DFT results

compound, space group, functional, result
ZnAuF6, "P21/c, monoclinic", r2SCAN, effective mass of electrons 4.50 m_0
LaNi2ZnAl4, Immm, r2SCAN, K0 97 GPa
Y6Si2C, P21/c, r2SCAN, mean atomic volume 25.1 Å³ per atom
Sr3Y4S8, "C2/m, monoclinic", r²SCAN+rVV10, number of electrons in occupied 4d states per Y atom 1.9; number of electrons in occupied 3p states per S atom 5.0; centroid of the occupied S 3p PDOS (EF = 0) -4.40 eV